Within HISS, KLaRbS₄Y in P2/m (remark: doubtful) is found to have an electron band mass of 0.56 mₑ.
Within OFR2, ClLiO₄ in I4̄2m is found to have an electron band mass of 0.71 mₑ.
rubidium indium gallium hydride (Rb₂InGaH₄) in Amm2 was studied in DFT (LDA), where its electron band mass equals 0.12 mₑ.
AgPbBr3 in Pm was studied in DFT (r2SCAN) (remark: doubtful), where its electron band mass equals 0.42 mₑ.
Within DFT (PBEsol), titanium palladium platinum germanide (Ti₄Pd₃PtGe₄) in P4̄3m is found to have an electron band mass of 1.01 mₑ.
Within TM, Cd4S3Te in Pmn21 is found to have an electron band mass of 0.12 mₑ.
Within EV93, As₂MgO₆ in P3̄1m is found to have an electron band mass of 0.41 mₑ.
Within DFT (r2SCAN), cesium yttrium thallium selenide (CsY₂TlSe₄) in P6̄m2 is found to have an electron band mass of 0.69 mₑ.